Computed values

Crystal, Symmetry, Case, Functional, Remark, Result
Ni2Si2Zr, No. 129, -, DFT (PBEsol), -, D(E) averaged from about 0.4 eV below to about 0.4 eV above E_F 0.478 states/eV per atom
CrNb2, No. 139, "neutral niobium-on-chromium antisite (Nb_Cr), supercell of 27 atoms", DFT (PBEsol), -, D(E) averaged from about 0.4 eV below to about 0.4 eV above E_F 1.095 states/eV per atom
CoFe4Pt3, No. 12, -, r2SCAN meta-GGA, -, D(E) averaged from about 0.4 eV below to about 0.4 eV above E_F 0.713 states/eV per atom; spin polarization near E_F -66.13 %; highest spin moment of any atom 3.248 Bohr magnetons
CsCl-type RhIn, Pm-3m, -, r2SCAN meta-GGA, -, D(E) averaged from about 0.4 eV below to about 0.4 eV above E_F 0.486 states/eV per atom
Nb5Al, C2/m, -, optB88-vdW, -, D(E) averaged from about 0.4 eV below to about 0.4 eV above E_F 0.954 states/eV per atom
body-centered cubic sodium, -, -, DFT-LDA, -, D(E) averaged from about 0.4 eV below to about 0.4 eV above E_F 0.481 states/eV per atom
L21 Co2MnSn, -, "silver-on-manganese substitution (Ag_Mn), 12.5% Ag-doped", r2SCAN-L, -, D(E) averaged from about 0.4 eV below to about 0.4 eV above E_F 0.495 states/eV per atom; spin polarization near E_F 18.37 %; cell spin magnetic moment 37.57 Bohr magnetons; highest spin moment of any atom 3.313 Bohr magnetons
NiPt2Y3, No. 11, "neutral yttrium vacancy (V_Y) (next to 2 Ni and 5 Pt), supercell of 24 atoms", DFT (PBEsol), -, D(E) averaged from about 0.4 eV below to about 0.4 eV above E_F 0.622 states/eV per atom
Ti2Cl3I3, P-62m, "Te substituting for I, 1 in 9", rVV10, -, D(E) averaged from about 0.4 eV below to about 0.4 eV above E_F 0.877 states/eV per atom
BiPt2Te3, No. 164, "antimony-on-bismuth substitution (Sb_Bi), on 1 of 6 sublattice sites", DFT (PBEsol), -, D(E) averaged from about 0.4 eV below to about 0.4 eV above E_F 0.409 states/eV per atom
Ti4NbMo3C4, R3m, "neutral Nb-on-Mo antisite, 24-atom cell", OFR2, -, D(E) averaged from about 0.4 eV below to about 0.4 eV above E_F 0.777 states/eV per atom
Nb2Pt2S4Se3Te, No. 1, -, GAM, -, D(E) averaged from about 0.4 eV below to about 0.4 eV above E_F 0.495 states/eV per atom
MgPd6Sc, No. 123, -, BEEF-vdW, -, D(E) averaged from about 0.4 eV below to about 0.4 eV above E_F 0.804 states/eV per atom
Mg3Sc2Au2Zn, P-4m2, "neutral Zn-on-Au antisite (14-fold site), 32-atom cell", r2SCAN+SOC, -, D(E) averaged from about 0.4 eV below to about 0.4 eV above E_F 0.429 states/eV per atom
Hf3Fe8Ga, Cm, -, r2SCAN+rVV10, -, D(E) averaged from about 0.4 eV below to about 0.4 eV above E_F 0.605 states/eV per atom; spin polarization near E_F -18.18 %; highest spin moment of any atom 2.421 Bohr magnetons
NbW2S4Te2, P1, "neutral Te vacancy (site 2 of 2), 36-atom cell", r2SCAN+rVV10, -, D(E) averaged from about 0.4 eV below to about 0.4 eV above E_F 0.361 states/eV per atom
AlCNbW, No. 164, "neutral carbon vacancy (V_C) (next to 6 W), supercell of 32 atoms", HSE12s, -, D(E) averaged from about 0.4 eV below to about 0.4 eV above E_F 0.294 states/eV per atom
BaCa3Sr2, No. 123, "neutral nitrogen in an interstitial position (N_i), supercell of 24 atoms", HSE06 hybrid DFT, -, D(E) averaged from about 0.4 eV below to about 0.4 eV above E_F 1.061 states/eV per atom
PtSe2Te2Zr, No. 156, "chlorine-on-selenium substitution (Cl_Se) (next to 3 Zr), on 1 of 8 sublattice sites", HSE06+D3(BJ), -, D(E) averaged from about 0.4 eV below to about 0.4 eV above E_F 0.209 states/eV per atom
A15 AuNb3, -, "lanthanum-on-niobium substitution (La_Nb), 16.7% La-doped", r2SCAN meta-GGA, -, D(E) averaged from about 0.4 eV below to about 0.4 eV above E_F 0.903 states/eV per atom
As8Hf2Ni3Zr2, No. 115, "lead-on-arsenic substitution (Pb_As) (site 4 of 4), 12.5% Pb-doped", BEEF-vdW, -, D(E) averaged from about 0.4 eV below to about 0.4 eV above E_F 0.505 states/eV per atom
Ga2TiZr2, No. 12, "molybdenum-on-titanium substitution (Mo_Ti), on 1 of 7 sublattice sites", N12, -, D(E) averaged from about 0.4 eV below to about 0.4 eV above E_F 0.968 states/eV per atom
C2MgZr3, No. 194, -, HSE06 hybrid DFT, -, D(E) averaged from about 0.4 eV below to about 0.4 eV above E_F 0.409 states/eV per atom
BaGa2Pd3, No. 191, "zinc-on-palladium substitution (Zn_Pd), on 1 of 18 sublattice sites", HSE06 hybrid DFT, -, D(E) averaged from about 0.4 eV below to about 0.4 eV above E_F 0.312 states/eV per atom
InAg8Te6, P1, far pair, HISS, -, D(E) averaged from about 0.4 eV below to about 0.4 eV above E_F 0.269 states/eV per atom
BiS2Sc, No. 15, -, AM05, -, D(E) averaged from about 0.4 eV below to about 0.4 eV above E_F 0.141 states/eV per atom
AgCdSc2, No. 51, -, DFT-LDA, -, D(E) averaged from about 0.4 eV below to about 0.4 eV above E_F 1.047 states/eV per atom
NiRhSi4, No. 12, -, DFT (PBEsol), -, D(E) averaged from about 0.4 eV below to about 0.4 eV above E_F 0.228 states/eV per atom
Ca3Ge2In3Pd, No. 157, "neutral germanium vacancy (V_Ge), supercell of 27 atoms", DFT (PBEsol), -, D(E) averaged from about 0.4 eV below to about 0.4 eV above E_F 0.337 states/eV per atom
Ba2Nb5O9, P4/mmm, "Ta substituting for Ba, 1 in 4", WC, -, D(E) averaged from about 0.4 eV below to about 0.4 eV above E_F 0.225 states/eV per atom
BiFr3, No. 225, "tellurium-on-bismuth substitution (Te_Bi), on 1 of 8 sublattice sites", DFT (PBEsol), -, D(E) averaged from about 0.4 eV below to about 0.4 eV above E_F 0.264 states/eV per atom
AlInSb2, No. 38, -, HSE06 hybrid DFT, "doubtful: the cells may differ in a second way, such as a distortion that only some of them made, so their differences needn't come from the stated change", D(E) averaged from about 0.4 eV below to about 0.4 eV above E_F 0.314 states/eV per atom